Q: What does ωB97M-V//ωB97X-D3(BJ) give for gaseous CrCp(CO)(NO) (name: carbonyl(cyclopentadienyl)(nitrosyl)chromium) (remark: spin-contaminated)?
A: The ground state multiplicity M is 3.

Q: What does ωB97M-V//ωB97X-D3(BJ) give for gaseous Cr(C6H6)⁻ (in loosely held pieces, anion of: (benzene)chromium)?
A: The ground state multiplicity M is 6.

Q: What does ωB97M-V//ωB97X-D3(BJ) give for gaseous Cu(MeCp)2⁺ (cation of: bis(methylcyclopentadienyl)copper) (remark: a ground state's spin is unsure)?
A: The ground state multiplicity M is 3.

Q: What does ωB97M-V//ωB97X-D3(BJ) give for gaseous W(CO)5(NH3)⁻ (in loosely held pieces, anion of: amminepentacarbonyltungsten)?
A: The ground state multiplicity M is 2.

Q: What does ωB97M-V//ωB97X-D3(BJ) give for gaseous NiCl2(tmeda)⁻ (rearranged, anion of: dichloro(tetramethylethylenediamine)nickel)?
A: The ground state multiplicity M is 2.

Q: What does ωB97M-V//ωB97X-D3(BJ) give for gaseous CoH(EtCp)?
A: The multiplicity of the most stable spin state is 4.

Task: estimate the ωB97M-V//ωB97X-D3(BJ) result for gaseous PdF(acac)⁻ (anion of: (acetylacetonato)fluoropalladium).
Answer: ground state multiplicity M 2

Q: What does ωB97M-V//ωB97X-D3(BJ) give for gaseous Rh(CH3N(CH3)NH)F5 (remark: a species has a lower, rearranged form)?
A: The multiplicity of the most stable spin state is 2.